Simulation summary

At the DFT-r2SCAN level, P_O in monoclinic gallia (defect charge -1, O site with coordination number 3, local symmetry Cs) shows a mean separation of the defect's phosphorus atom from 3 neighbouring gallium atoms of 2.237 Å and a total spin moment m_spin of 0 μB.